First-principles data

When the carbon–boron complex (C_O–B_Si) in low quartz (SiO2) (charge +1, C1 symmetry, local vibrational mode: the 2nd highest of 4) is calculated with r2SCAN, the share of the mode's kinetic energy (on the defect's B) is 0.59, the share of the mode's kinetic energy (on an O 1.34 Å from the defect's B) is 0.17, the share of the mode's kinetic energy (on an O 1.33 Å from the defect's B) is 0.16, the share of the mode's kinetic energy (on the defect's C) is 0.02 and the angle of the motion from the c axis (for the defect's B) is 77 degrees.
We ran r2SCAN on interstitial hydrogen in Si (charge -1, C3v symmetry, local vibrational mode: the highest of 2, mainly a stretch of Si-H) (remark: may depend on the cell's size and k-points) and found that its share of the mode's kinetic energy (on the defect's H) is 0.98 and its angle of the motion from a ⟨111⟩ direction (for the defect's H) is 0 degrees.
When C on O's site next to Lu on Hf's site in monoclinic HfO2 [P21/c] (charge +3, at a 3-fold site of O, C1 symmetry, local vibrational mode: the 2nd highest of 3, an asymmetric O-C-O stretch) is calculated with r2SCAN (remark: the structure may be metastable in r2SCAN), the share of the mode's kinetic energy (on the defect's C) is 0.67, the share of the mode's kinetic energy (on an O 1.33 Å from the defect's C) is 0.24 and the share of the mode's kinetic energy (on an O 1.31 Å from the defect's C) is 0.07.
When the carbon–boron complex (C_i–B_Si) in 4H-SiC (4H polytype, charge 0, Cs symmetry, local vibrational mode: the 3rd highest of 5) is calculated with r2SCAN, the share of the mode's kinetic energy (on the defect's C) is 0.53, the share of the mode's kinetic energy (on a C 1.52 Å from the defect's C, the higher in share of 2 such) is 0.23, the share of the mode's kinetic energy (on a C 1.52 Å from the defect's C, the lower in share of 2 such) is 0.22 and the angle of the motion from the c axis (for the defect's C) is 35 degrees.
When the fluorine–vacancy complex (F_i–v_Ga) in GaN (gallium nitride) (charge -2, Cs symmetry, local vibrational mode: the only one, mainly a stretch of N-F) is calculated with r2SCAN, the share of the mode's kinetic energy (on an N 1.46 Å from the defect's F) is 0.55, the share of the mode's kinetic energy (on the defect's F) is 0.45 and the angle of the motion from the c axis (for the defect's F) is 68 degrees.
We ran r2SCAN on C on Si's site next to C on Si's site in β-Si3N4 [P63/m] (charge -2, Cs symmetry, local vibrational mode: the 3rd highest of 3 found about its light atoms, in a phonon gap) (remark: further local modes may be missing; may lie within the host's longitudinal optical band) and found that its share of the mode's kinetic energy (on one of the defect's two C) is 0.10, its share of the mode's kinetic energy (on the other of the defect's two C) is 0.10, its share of the mode's kinetic energy (on a nearby Si, the highest in share of 3 such) is 0.10, its share of the mode's kinetic energy (on an N 1.47 Å from the defect's C, the higher in share of 2 such) is 0.08, its share of the mode's kinetic energy (on an N 1.47 Å from the defect's C, the lower in share of 2 such) is 0.08 and its share of the mode's kinetic energy (on a nearby Si, the 2nd highest in share of 3 such) is 0.07.
We ran r2SCAN on the hydrogen–chlorine complex (H_i–Cl_O) in corundum (Al2O3) (charge +2, C1 symmetry, local vibrational mode: the 3rd highest of 3, a bend or wag of H across its bond to O) and found that its share of the mode's kinetic energy (on the defect's H) is 0.82, its share of the mode's kinetic energy (on an O 0.99 Å from the defect's H) is 0.06 and its angle of the motion from the c axis (for the defect's H) is 72 degrees.
We ran r2SCAN on the oxygen–hydrogen complex (O_i–H_i) in InGaZnO4 (indium gallium zinc oxide) [No. 10] (Ga and Zn ordered in rows, charge +1, C1 symmetry, local vibrational mode: the highest of 4, mainly a stretch of O-H) and found that its share of the mode's kinetic energy (on the defect's H) is 0.94 and its share of the mode's kinetic energy (on an O 0.99 Å from the defect's H) is 0.06.